Computed values

DFT-r2SCAN run on orthorhombic Rh2 Ru1 Ta3 (Imma, #74) finished: heat of formation = -0.43 eV per atom
r2SCAN+rVV10 run on triclinic C₁₁H₂₃Cl₂NSi₂Ti (P1̄, #2) finished: V/N = 9.9 A^3/atom
DFT-r2SCAN run on orthorhombic Ge1 Hf4 N2 (Cmcm, #63) finished: Hf 5d orbital occupancy per atom = 2.8, normalized first moment of the occupied Hf 5d projected density of states about EF = -3.23 eV, Ge 4s orbital occupancy per atom = 1.2, normalized first moment of the occupied Ge 4s projected density of states about EF = -9.88 eV, Ge 4p orbital occupancy per atom = 3.0, normalized first moment of the occupied Ge 4p projected density of states about EF = -3.66 eV
DFT-r2SCAN run on tetragonal Ag3 Al1 Ba2 Ge4 (P4̄m2, #115) finished: Fermi-level DOS projected onto Ba 5d orbitals (per eV per Ba atom) = 0.35, Fermi-level DOS projected onto Ag 4d orbitals (per eV per Ag atom) = 0.10, Fermi-level DOS projected onto Al 3p orbitals (per eV per Al atom) = 0.087, Fermi-level DOS projected onto Ge 4s orbitals (per eV per Ge atom) = 0.033, Fermi-level DOS projected onto Ge 4p orbitals (per eV per Ge atom) = 0.54